DFT results

| formula | case | functional | remark | intrinsic coercive field for forward switching, from the steepest slope of the energy path [MV/cm] | intrinsic coercive field for backward switching, from the steepest slope of the energy path [MV/cm] |
|---|---|---|---|---|---|
| polar orthorhombic (Pca21) HfO2 with In on 3.12% of the cation sites and Nb on 3.12% of the cation sites | stress-free, one quasi-random Hf30InNbO64 cell, uniform polarization reversal through the tetragonal structure | PBEsol | the same calculation in r2SCAN+rVV10 missed its lab check; real films switch at far lower fields | 17.1 | 16.7 |
| Pca21-phase Hf0.5Zr0.5O2 doped with 6.25% La and 3.12% Si (cation-site basis) and containing 1.56% compensating O vacancies (O-site basis) | zero external stress, one special quasi-random Zr15Hf14La2SiO63 cell, domain-wall-free switching with interchange of the spacer and polar layers | PBEsol | the same calculation in r2SCAN+rVV10 missed its lab check; includes an atom's hop to another site; real films switch at far lower fields | 12.9 | 10.9 |
| polar orthorhombic (Pca21) Hf0.5Zr0.5O2 with Sc on 3.12% of the cation sites and Ta on 3.12% of the cation sites | σ = 0, Hf15Zr15ScTaO64 SQS (one configuration), homogeneous P reversal through Pbcm, O anions traversing the metal planes | LDA | the same calculation in r2SCAN+rVV10 missed its lab check; real films switch at far lower fields | 16.7 | 16.5 |
| Pca2₁ Hf0.5Zr0.5O2 with 6.25% Dy on cation sites, compensated by vacancies on 1.56% of O sites | zero external stress, one special quasi-random Hf15Zr15Dy2O63 cell, domain-wall-free switching with interchange of the spacer and polar layers | LDA | the same calculation in r2SCAN+rVV10 missed its lab check; real films switch at far lower fields | 9.5 | 7.8 |
| Sc/F co-substituted polar orthorhombic ZrO2, Sc at 12.5% of the cation sublattice and F at 6.25% of the anion sublattice | zero external stress, one special quasi-random Zr28Sc4O60F4 cell, domain-wall-free switching with interchange of the spacer and polar layers | PBEsol | the same calculation in r2SCAN+rVV10 missed its lab check; real films switch at far lower fields | 12.8 | 5.9 |
| polar orthorhombic (Pca21) Hf0.5Zr0.5O2 with Zn on 6.25% of the cation sites and compensating vacancies on 3.12% of the O sites | stress-free, one quasi-random Hf15Zr15Zn2O62 cell, uniform polarization reversal with oxygen crossing the cation planes, through Pbcm | r2SCAN+rVV10 | this method missed its lab check; real films switch at far lower fields | 20.4 | 13.5 |
| (Mg, Ti)-codoped w-AlN with Mg on 8.33% and Ti on 8.33% of cation sites | σ = 0, Al40Mg4Ti4N48 SQS (one configuration), homogeneous P reversal, wurtzite → h-BN-like → inverted wurtzite | r2SCAN+rVV10 | this method missed its lab check; real films switch at far lower fields | 21.8 | 20.6 |
| polar orthorhombic (Pca21) HfO2 with Ca on 3.12% of the cation sites, compensating vacancies on 1.56% of the O sites and uncompensated vacancies on 1.56% of the O sites | stress-free, one quasi-random Hf31CaO62 cell, uniform polarization reversal with the polar and spacer layers swapping roles | r2SCAN | the same calculation in r2SCAN+rVV10 missed its lab check; real films switch at far lower fields | 15.2 | 11.6 |
| layer-ordered wurtzite AlN with In on 25% of cation sites, all in every second (0001) cation layer | Al36In12N48 cell at zero stress, uniform ferroelectric switching through the h-BN-like structure | r2SCAN+rVV10 | this method missed its lab check; real films switch at far lower fields | 41.9 | 41.9 |
| Pca2₁ ZrO2 with 3.12% Sr on cation sites, compensated by vacancies on 1.56% of O sites | (111) layer under equibiaxial strain of +3%, one Zr31SrO63 special quasi-random cell, domain-wall-free switching with interchange of spacer and polar sublayers | LDA | the same calculation in r2SCAN+rVV10 missed its lab check; real films switch at far lower fields | 6.6 | 3.6 |
| Pca2₁ ZrO2 with 6.25% Sc on cation sites, compensated by vacancies on 1.56% of O sites | biaxially strained (-3%) (001) film, single Zr30Sc2O63 SQS, coherent polarization reversal through the tetragonal structure | r2SCAN | the same calculation in r2SCAN+rVV10 missed its lab check; real films switch at far lower fields | 8.7 | 8.2 |
| polar orthorhombic (Pca21) Hf0.5Zr0.5O2 with Sc on 12.5% of the cation sites and Nb on 12.5% of the cation sites | σ = 0, Hf12Zr12Sc4Nb4O64 SQS (one configuration), homogeneous P reversal through Pbcm, O anions traversing the metal planes | r2SCAN | the same calculation in r2SCAN+rVV10 missed its lab check; real films switch at far lower fields | 16.6 | 16.0 |
| polar orthorhombic (Pca21) ZrO2 with Ce on 12.5% of the cation sites, with the dopants clustered on neighbouring sites | stress-free, Zr28Ce4O64 cell, uniform polarization reversal with oxygen crossing the cation planes, through Pbcm | r2SCAN | the same calculation in r2SCAN+rVV10 missed its lab check; real films switch at far lower fields | 14.1 | 14.1 |
| ZrO2:Ce (Pca2₁, Ce on 18.8% of cation sites) | zero external stress, single Zr26Ce6O64 SQS cell, concerted ferroelectric switching via tetragonal geometry | PBEsol | the same calculation in r2SCAN+rVV10 missed its lab check; real films switch at far lower fields | 5.2 | 5.3 |
| polar orthorhombic (Pca21) Hf0.5Zr0.5O2 with Ti on 6.25% of the cation sites | (001) film at -3% biaxial strain, one quasi-random Hf15Zr15Ti2O64 cell, uniform polarization reversal with oxygen crossing the cation planes, through Pbcm | LDA | the same calculation in r2SCAN+rVV10 missed its lab check; real films switch at far lower fields | 20.3 | 17.2 |
| polar orthorhombic (Pca21) ZrO2 with Ce on 6.25% of the cation sites | stress-free, one quasi-random Zr30Ce2O64 cell, uniform polarization reversal with oxygen crossing the cation planes, through Pbcm | r2SCAN+rVV10 | this method missed its lab check; real films switch at far lower fields | 13.1 | 13.1 |
| polar orthorhombic (Pca21) HfO2 | (111) film at 0% biaxial strain, uniform polarization reversal with oxygen crossing the cation planes, through Pbcm | r2SCAN | the same calculation in r2SCAN+rVV10 missed its lab check; real films switch at far lower fields | 18.5 | 18.5 |
| polar orthorhombic (Pca21) Hf0.5Zr0.5O2 with Ga on 6.25% of the cation sites and compensating vacancies on 1.56% of the O sites | (001) film at -3% biaxial strain, one quasi-random Hf15Zr15Ga2O63 cell, uniform polarization reversal through the tetragonal structure | LDA | the same calculation in r2SCAN+rVV10 missed its lab check; real films switch at far lower fields | 10.7 | 8.3 |
| (Sr, Sn)-codoped w-AlN with Sr on 4.17% and Sn on 4.17% of cation sites | σ = 0, Al44Sr2Sn2N48 SQS (one configuration), homogeneous P reversal, wurtzite → h-BN-like → inverted wurtzite | r2SCAN+rVV10 | this method missed its lab check; real films switch at far lower fields | 32.1 | 32.7 |
| Hf0.5Zr0.5O2:Ge (Pca2₁, Ge on 6.25% of cation sites) | (001) layer under equibiaxial strain of -1%, one Hf15Zr15Ge2O64 special quasi-random cell, domain-wall-free switching through Pbcm with oxygen displaced across the cation layers | PBEsol | the same calculation in r2SCAN+rVV10 missed its lab check; real films switch at far lower fields | 16.3 | 16.5 |
| polar orthorhombic (Pca21) ZrO2 with Ba on 3.12% of the cation sites and compensating vacancies on 1.56% of the O sites | (001) film at -2% biaxial strain, one quasi-random Zr31BaO63 cell, uniform polarization reversal with oxygen crossing the cation planes, through Pbcm | PBEsol | the same calculation in r2SCAN+rVV10 missed its lab check; real films switch at far lower fields | 18.1 | 15.9 |
| wurtzite AlN alloyed with La at 8.33% of cation sites, with La filling contiguous (0001) planes in turn | Al44La4N48 cell at zero stress, uniform ferroelectric switching through the h-BN-like structure | r2SCAN | the same calculation in r2SCAN+rVV10 missed its lab check; real films switch at far lower fields | 34.5 | 34.5 |
| polar orthorhombic (Pca21) Hf0.5Zr0.5O2 with Ga on 6.25% of the cation sites and Ta on 6.25% of the cation sites | σ = 0, Hf14Zr14Ga2Ta2O64 SQS (one configuration), homogeneous P reversal through Pbcm, O anions traversing the metal planes | LDA | the same calculation in r2SCAN+rVV10 missed its lab check; real films switch at far lower fields | 14.8 | 13.8 |
| polar orthorhombic (Pca21) ZrO2 with Ga on 3.12% of the cation sites and Ta on 3.12% of the cation sites | σ = 0, Zr30GaTaO64 SQS (one configuration), homogeneous P reversal through Pbcm, O anions traversing the metal planes | PBEsol | the same calculation in r2SCAN+rVV10 missed its lab check; real films switch at far lower fields | 13.3 | 13.1 |
| ZrO2:Ce (Pca2₁, Ce on 6.25% of cation sites) | (001) layer under equibiaxial strain of -2%, one Zr30Ce2O64 special quasi-random cell, domain-wall-free switching through Pbcm with oxygen displaced across the cation layers | r2SCAN+rVV10 | this method missed its lab check; real films switch at far lower fields | 15.5 | 14.9 |
| polar orthorhombic (Pca21) ZrO2 with Gd on 6.25% of the cation sites and compensating vacancies on 1.56% of the O sites | stress-free, one quasi-random Zr30Gd2O63 cell, uniform polarization reversal with oxygen crossing the cation planes, through Pbcm | r2SCAN+rVV10 | this method missed its lab check; real films switch at far lower fields | 15.1 | 13.8 |
| (Mg, Ta)-codoped w-GaN with Mg on 25% and Ta on 12.5% of cation sites | σ = 0, Ga30Mg12Ta6N48 SQS (one configuration), homogeneous P reversal, wurtzite → h-BN-like → inverted wurtzite | PBEsol | the same calculation in r2SCAN+rVV10 missed its lab check; real films switch at far lower fields | 20.8 | 20.1 |
| HfO2 in the polar orthorhombic phase (space group Pca2_1, No. 29) with uncompensated V_O on 3.12% of O sites | (111) film at -2% biaxial strain, Hf32O62 cell, uniform polarization reversal through the tetragonal structure | PBEsol | the same calculation in r2SCAN+rVV10 missed its lab check; real films switch at far lower fields | 15.3 | 15.1 |
| ZrO2:Sn (Pca2₁, Sn on 18.8% of cation sites) | zero external stress, one special quasi-random Zr26Sn6O64 cell, domain-wall-free switching with interchange of the spacer and polar layers | r2SCAN+rVV10 | this method missed its lab check; real films switch at far lower fields | 7.3 | 8.5 |
| ZrO2:Sn (Pca2₁, Sn on 25% of cation sites) | σ = 0, Zr24Sn8O64 SQS (one configuration), homogeneous P reversal through Pbcm, O anions traversing the metal planes | r2SCAN+rVV10 | this method missed its lab check; real films switch at far lower fields | 13.3 | 13.2 |
| Pca21-phase ZrO2 doped with 6.25% La and 3.12% Ge (cation-site basis) and containing 1.56% compensating O vacancies (O-site basis) | σ = 0, Zr29La2GeO63 SQS (one configuration), homogeneous P reversal through Pbcm, O anions traversing the metal planes | r2SCAN | the same calculation in r2SCAN+rVV10 missed its lab check; real films switch at far lower fields | 17.7 | 16.1 |
| wurtzite Al0.83Sc0.17N doped with 8.33% Gd on the cation sites | σ = 0, Al36Sc8Gd4N48 SQS (one configuration), homogeneous P reversal, wurtzite → h-BN-like → inverted wurtzite | PBEsol | the same calculation in r2SCAN+rVV10 missed its lab check; real films switch at far lower fields | 17.0 | 17.1 |